Q: What does r2SCAN+rVV10 give for rhombohedral barium strontium antimonide Ba$_{8}$SrSb$_{6}$ in R-3?
A: The gap slope with pressure is -85.8 meV/GPa, the calculated gap slope with log volume is 2.47 eV, the calculated least direct gap slope with log volume is 2.61 eV and the hydrostatic bulk modulus is 28.8 GPa.

Task: estimate the DFT-r2SCAN result for Mg2TeO5 in C2/c.
Answer: gap slope with pressure 45.4 meV/GPa, calculated gap slope with log volume -6.30 eV, calculated least direct gap slope with log volume -7.23 eV and hydrostatic bulk modulus 139 GPa